Crystal; Symmetry; System; Method; Remark; Result
interstitial oxygen in amorphous indium gallium zinc oxide (In:Ga:Zn = 4:1:1); -; charge -2, as an oxide ion, with O bonded to Ga at 1.91 Å, In at 2.12 Å, Ga at 2.24 Å, In at 2.25 Å; r2SCAN; a learned potential made the glass; "highest harmonic vibrational frequency of the defect atoms (host fixed) 553 cm-1; Bader charge on that O atom -1.31 e"
all-amorphous Al2O3-on-InGaZn4O7 stack; -; "O atom (bonded to 2 Al at 1.80 to 1.97 Å, 1 Ga at 1.89 Å and 1 Zn at 2.19 Å; 4.6 Å from the defect's centre; 0.4 Å into the amorphous Al2O3 from the interface) at an O vacancy (charge +2; 1.4 Å into the amorphous InGaZn4O7 from the interface) in a stack"; HSE06 ΔSCF; "atoms' shifts narrowly missed their lab check; one small model of the interface"; ΔBE (O 1s, same atom, with defect minus without) 0.76 eV
CH3N(CH2)CH2 adsorbate on NiAl(100), Al-terminated; -; -; optB88-vdW//rev-vdW-DF2; the same calculation in rev-vdW-DF2 missed its lab check; E_form (ref. CH4(g), NH3(g), H2(g)) 0.99 eV
Ni2Si (dinickel silicide); Pnma; unsupported (100) film with a thickness of 0.74 nm, made, 18-atomic-layer slab with two Ni-terminated surfaces, each cleaved 0.63 Å above the underlying Ni layer; r2SCAN; -; electronic density of states at the Fermi energy, N(E_F) 0.586 states/(eV atom)
tetragonal germanium oxide; -; H_i–N_O complex, charge 0, Cs symmetry, local vibrational mode: the highest of 3, mainly a stretch of N-H; r2SCAN; -; "single-mode anharmonic fundamental ν_01 3247 cm-1; anharmonic first-overtone frequency 6323 cm-1; anharmonic fundamental wavenumber with deuterium substituted for hydrogen 2401 cm-1; anharmonic H/D frequency ratio 1.352; percentage change in wavenumber from harmonic to anharmonic -4.8 %"
CF2 on fluorinated bixbyite Y2O3(111) (9.3 F/nm²); -; coverage 0.52 per nm², reacted: split into CF (on O and Y) and F (on Y), 1 C-F bond opened; rev-vdW-DF2//r²SCAN+rVV10; "not checked against measurements; one of several forms of this termination; other products may be lower"; adsorption energy of the reacted state relative to the gas-phase molecule (negative if exothermic) -2.13 eV
regular Si-O bond near the interface of HfO2/nitrided SiO2 on Si(001); -; 1.4 Å into the amorphous SiO2 from interface 2, the first interface of SiO2 with HfO2, total charge 0, reaction: among the atoms of Si-O + a free H atom, a step that breaks Hf-O and Hf-O and forms Hf-O, Hf-O, Hf-O and O-H; r2SCAN; "one path at one site in one model; a more direct path may be much lower; the path may cross electronic states; may include a change elsewhere in the stack; not checked against measurements"; E_TS − E_IS 1.04 eV
complexation reaction [CrO2(OH)2] + C2H5NO2 ⇌ [CrO3(C2H5NO2)] + H2O in aqueous medium; -; ligand, in any protonation state: glycinate; ωB97M-V/SMD//B3LYP-D4 with no outer waters; not checked against measurements, and ωB97M-V/SMD's mean absolute error on binding constants is 9.3 log units; "logarithmic equilibrium constant log K at 25 °C 2.8; Δ_rG⦵(25 °C) -15.7 kJ/mol"
Be-doped layered hexagonal ZnO (8.33% of cation sites, layers held flat); -; lattice-matched in plane to wurtzite (0001), biaxially strained by +1%, one SQS supercell (Zn44Be4O48); r²SCAN+rVV10; -; "volume/cation 21.49 Å³; axial ratio c/a 1.500; mean biaxial stress (tension positive) -13.4 GPa"
the reaction CH3OH* → CH3O* + H* on Mo(321) precovered with 9.0 CO per nm²; -; 1.11 nm² cell; RPBE//rev-vdW-DF2; "the layer has a lower arrangement that the search missed; the layer rearranges into a higher form than its reference, and a lower one may exist; the search may have missed a lower arrangement of the layer; any barrier to entering the layer is left out"; energy of the activated complex relative to the reactant in the gas phase 0.55 eV
rock-salt lead(II) selenide; -; point defect Mn_i; DD-RSH-CAM; this charge state isn't settled; shortest Mn–Se bond length, q = +2 2.60 Å
reaction NiCp(NO)* → Ni(Cp)* + NO* on Si-terminated NiSi2(111) precovered with 7.8 Cl per nm²; -; in-plane cell area 1.15 nm²; RPBE//rev-vdW-DF2; "an adsorbed state may be short-lived; the surface itself rearranges; the layer rearranges into a higher form than its reference, and a lower one may exist; only an estimate, as no saddle converged; the reactant is unbound in this method, so this means little"; forward activation barrier from the adsorbed reactant 2.87 eV
α-cristobalite SiO2(101) at a hydroxyl coverage of 4.9 nm⁻² (one OH per silanol Si); -; "reaction O-Pd(acac)* + HCOOH → O-Pd(O2CH)* + Hacac (co-reactant's ligand exchange; following O-H* + Pd(acac)2 → O-Pd(acac)* + Hacac; the grafted Pd is bonded to one O and one OH of the surface), in-plane supercell area of 1.63 nm²"; rev-vdW-DF2//r²SCAN+rVV10; "r2SCAN+rVV10 missed its lab check on barriers; other bonds change too"; overall energy barrier including desorption (largest rise from any state to a subsequent one) 1.89 eV
antiferrodistortive strontium titanium oxide; -; point defect V_Ti, spin magnetic moments of 0 and 1 μB in charge states 0 and -1, respectively, metastable in charge state 0; r2SCAN; "a lower electronic state was found; one charge is never the lowest (negative U); one charge would lose its carrier to a band; depends on the cell's size; may include a distortion of the host itself; such values missed their lab check"; spectral width of the emission at T = 0 K (e⁻ capture, initial q = 0) 0.41 eV
cubic BN (F-43m) doped with Si on 1.56% of the N sites (1.3×10²¹ cm⁻³); -; neutral impurities periodically arranged on sites of 3m symmetry, undoped crystal's r2SCAN cell dimensions, no spin-orbit interaction; TASK on r²SCAN geometries; "not checked against measurements; another form is close in energy, and other methods may prefer it"; "computed centroid of the second-lowest majority-spin impurity band in the band gap, measured from the valence band maximum 1.69 eV; computed lower band edge of the next-to-lowest majority-spin impurity band in the gap, above E_V 1.55 eV; computed second-lowest majority-spin in-gap impurity band, top above E_VBM 1.88 eV; electron occupancy of the next-to-lowest majority-spin impurity band in the gap 100 %; Si weight of the second-lowest majority-spin in-gap impurity band 26 %; contribution of the neighbors of Si to the second-lowest majority-spin impurity band in the gap 29 %"
reactant complex of the gas-phase silylation Cu(iPr-amd) + Si2Cl6 → Cu(SiCl3) + SiCl3N(C(CH3)(NCH(CH3)2))(CH(CH3)2); -; "singlet; iPr-amd: N,N'-diisopropylacetamidinate"; PW6B95-D3(BJ)//ωB97X-D3(BJ); not checked against measurements; relative enthalpy ΔH at 298 K (isolated reactants taken as zero) -145.9 kJ/mol